Simulation summary

Within GGA-PBE, InRuSn$_4$ [#140] is found to have a crystal density of 7.975 g/cc, an average nearest-neighbor distance ⟨d$_{NN}$⟩ of 2.923 angstrom, a cell parameter a of 7.048 angstrom, a unit cell dimension c of 11.58 angstrom and an average distance from the In site to its 10 nearest neighbors of 3.100 angstrom.
Within MACE-MPA-0 (machine-learned potential), CuAu-I ordered InGaAs2 [P-4m2] (remark: without LO-TO splitting) is found to have a top zone-centre optical mode of 229 cm^-1.